Computed values

RPBE//rev-vdW-DF2 predicts that the reaction Al(CH3)3* → Al(CH3)2* + CH3* on Al/Rh-terminated RhAl(110) precovered with 3.0 CH2CHCH2 per nm² (1.01 nm² cell) (remark: the barrier may be too high, as the path starts above the reactants' lowest state; the saddle has no imaginary mode on a rigid slab; the layer rearranges into a higher form than its reference, and a lower one may exist; the clean surface's value is doubtful) has a coverage-induced shift of the transition-state energy from its clean-surface value, both relative to the gas phase of 1.68 eV.

r2SCAN+rVV10//rev-vdW-DF2 gives NH adsorbed on Rh(100) (periodic surface cell of 1.16 square nanometres) an E$_{form}$ per adsorbate (mean, 0.9 nm⁻², reference states NH$_3$(g), H$_2$(g)) of -0.53 eV, an E$_{form}$ per adsorbate (mean, 3.4 nm⁻², reference states NH$_3$(g), H$_2$(g)) of -0.52 eV, an E$_{form}$ per adsorbate (mean, 5.2 nm⁻², reference states NH$_3$(g), H$_2$(g)) of -0.38 eV and an E$_{form}$ per adsorbate (mean, 6.9 nm⁻², reference states NH$_3$(g), H$_2$(g)) of -0.31 eV.

DFT-PBEsol gives the band of the antisymmetric La-O stretch of O bonded to Hf and three La (one mode per cell) at the reacting site after the step O-H* + O-HfCl3* → (O)2HfCl2* + HCl (earlier: HfCl4 binds at O-H and loses Cl as HCl) on hexagonal La$_2$O$_3$(0001) hydroxylated to 10.0 OH groups per nm² (slab model with a cell area of 1.2 nm²) (remark: not checked against measurements; one of several forms of this termination; the product may have lower forms) an I$_{IR}$ per cell (E ⊥ surface) of 0.2 km/mol.

DFT-r2SCAN gives the chlorine–vacancy pair moving on the oxygen sublattice in HfSiO$_4$ (No. 141) (path: the lowest for long-range travel, charge +1) (remark: not checked against measurements) a diffusion energy barrier of 4.20 eV, a pressure derivative of the migration barrier, dE_m/dP of 0.1 Å3, a rate of change of the diffusion barrier with equibiaxial tensile strain in the (001) plane of -48 meV/%, a min. dE_m/dε over orientations (uniaxial stress ∥ [100], tensile ε > 0) of -145 meV/% and an upper limit over orientations of the slope of hopping barrier versus tensile strain, uniaxial loading along [100] of 99 meV/%.